## interstitial H in amorphous In-Al-Zn oxide (In:Al:Zn = 3:1:2), 154-atom sample no. 3, Fermi level at the conduction band minimum, against ½H2
r2SCAN meta-GGA results
remark: a learned potential made the glass; not checked against measurements
formation energy at the most stable site (charge +1): -1.37 eV
formation energy at the most stable site (charge -1, counting only the hydride at -1): 0.83 eV

## otherwise H-terminated Si(111), band of the wag of SiH2 bonded to Cl and Si (one mode per cell) at the reacting site after the step SiH2Cl2(g) → SiH2Cl* + Cl* (at two neighbouring top atoms (bare Si and bare Si)), 1.2 nm² cell
r²SCAN+rVV10 results
remark: the product may have lower forms
harmonic wavenumber: 809 cm-1
harmonic wavenumber with D in place of H: 610 cm-1

## (100) surface of β-ZrF4 with one ZrF4 unit added, reaction Zr(tfac)4* → Zr(tfac)4(g) (tfac = trifluoroacetylacetonate) at the added Zr atom (originally bonded to 6 F), 1.54 nm² cell
rev-vdW-DF2//r²SCAN+rVV10 results
remark: not checked against measurements; a state may be metastable; crowded by its periodic images
desorption energy of the etch product: 1.38 eV

## HfZrO4 in Pc, Y on Zr's site next to interstitial H, polar orthorhombic phase, Hf and Zr in alternate (001) planes, charge -1, spin 1/2, about C1 symmetry, nucleus: H with 1 O at 1.01 Å, 2 Hf at 2.40 to 2.41 Å, 1 Zr at 2.50 Å and 1 Y at 2.69 Å, part of the defect, 2.5 Å from the atom with the most spin
HSE06 hybrid DFT results
remark: this charge is never the stable one
principal ¹H hyperfine value (smallest in size): -2.28 MHz
principal ¹H hyperfine value (middle in size): -5.86 MHz
principal ¹H hyperfine value (largest in size): 53.5 MHz

## otherwise H-terminated GaN(0001) slab with its in-plane lattice constants strained by −3.0%, reaction NH3(g) + CH3* → NH2* + CH4(g) (exchange with a surface group; the molecule's H atom bonds to the surface group's C atom, and the rest of the molecule stays on the surface) at a surface Ga atom, H on three top atoms in four, a neighbouring Ga bears H, 0.99 nm² cell
rev-vdW-DF2//r²SCAN+rVV10 results
remark: not checked against measurements
adsorption energy before reaction (negative if bound): -1.74 eV
reaction energy (from the separated reactants to the separated products): -0.82 eV
reaction energy (from the separated reactants to the adsorbed products, before desorption): -0.50 eV

## amorphous In-Ga oxide (In:Ga = 1:1), O atom (neighbours Ga at 1.84 Å (which has 4 O), In at 2.08 Å (5 O), In at 2.14 Å (5 O); 3.66 Å from the defect) at an O vacancy (charge +2; the missing O was bonded to 1 In and 2 Ga; nearest metals Ga at 1.7 Å, Ga at 1.8 Å, In at 2.1 Å, Ga at 2.9 Å and Ga at 3.2 Å)
r²SCAN with half a core hole results
remark: such values missed their lab check; a learned potential made the glass; includes a lasting rearrangement of the glass
shift of the onset of the O K-edge absorption (relative to the same atom without the defect): 0.59 eV
shift of the centroid of the O K-edge absorption (relative to the same atom without the defect): -0.12 eV

## the gas-phase oxidative addition Ir(Me-amd)(CO)2 + SiH2Cl2 → IrH(Me-amd)(SiHCl2)(CO)2, Me-amd: N,N'-dimethylacetamidinate
ωB97M-V//ωB97X-D3(BJ) results
remark: this method missed its lab check on transition metals' reaction enthalpies
reaction enthalpy at 298 K: -92.7 kJ/mol
Gibbs energy of reaction at 100 °C and 1 bar: -24.4 kJ/mol
Gibbs energy of reaction at 200 °C and 1 bar: -5.6 kJ/mol
Gibbs energy of reaction at 300 °C and 1 bar: 13.1 kJ/mol
Gibbs energy of reaction at 400 °C and 1 bar: 31.7 kJ/mol

## substitutionally Ce-doped MgZnO2 (Pmc21), Ce_Mg on 3.12% of the Mg sites, 6.6×10²⁰ cm⁻³, ordered alloy, periodic array of neutral dopants, at the undoped r2SCAN lattice, no spin-orbit coupling
r2SCAN meta-GGA results
remark: not checked against measurements
Fermi level above the conduction band edge (undoped host with as many electrons in rigid bands): 0.752 eV
density of states at the Fermi level (undoped host with as many electrons in rigid bands): 1.6e+21 per eV per cm³

## 4H-silicon carbide, magnesium–chlorine complex (Mg_Si–Cl_C), 4H polytype, charge -1, on the C site with 4 Si at 1.88 to 1.90 Å and the Si site with 4 C at 1.88 to 1.89 Å
r2SCAN meta-GGA results
Bader charge of C (mean over 2 atoms 4.0 Å from the defect's centre): -2.77 e

## Al(iPr-amd)Cl2 adsorbed on Al/Cu-terminated θ-CuAl2(101), iPr-amd: N,N'-diisopropylacetamidinate
optB88-vdW//rev-vdW-DF2 results
remark: the same calculation in rev-vdW-DF2 missed its lab check on binding energies
harmonic free energy of adsorption at 10 Pa (200 °C): 0.32 eV
harmonic free energy of adsorption at 10 Pa (300 °C): 0.63 eV
harmonic free energy of adsorption at 10 Pa (400 °C): 0.95 eV

## bare hexagonal La2O3(0001), ligand transfer O* + SOCl2 → O-SOCl* + Cl*, which hands Cl to a top La atom (originally bonded to 6 O), 1.20 nm² cell
RPBE//r²SCAN+rVV10 results
remark: not checked against measurements
adsorption energy before reaction (negative if bound): 0.03 eV
reaction energy (from the separated reactants to the product): -1.12 eV

## OH⁻-mediated Ge–O bond scission in the GeO2 model cluster Ge(OH)3-OGe(OH)3 in water, 2 further explicit waters, etchant at 1 mol/L, associative path
LC-ωPBE-D3(BJ)/SMD//B3LYP-D4 results
remark: this method missed its lab check
Gibbs energy of the reactant complex relative to the separated reactants (25 °C): -30.3 kJ/mol
Gibbs energy of the first transition state relative to the separated reactants (Ge-O forms and H transfer, 25 °C): -11.3 kJ/mol
Gibbs energy of the intermediate relative to the separated reactants (adduct, 25 °C): -34.4 kJ/mol
Gibbs energy of the second transition state relative to the separated reactants (Ge-O breaks, 25 °C): -2.4 kJ/mol
Gibbs energy of the product complex relative to the separated reactants (25 °C): -21.8 kJ/mol